Calculations on the (010) surface of Ca2PtAu (space group Amm2) (5.8 Å film) with DFT (r2SCAN) yield a near-Fermi-level density of states (DOS, window half-width ≈ 0.2 eV) of 0.366 states/eV per atom.

Calculations on tetragonal Hf-Ru-Zn compound Hf2RuZn (space group P4/mmm) with DFT (r2SCAN) yield a near-Fermi-level density of states (DOS, window half-width ≈ 0.2 eV) of 0.319 states/eV per atom.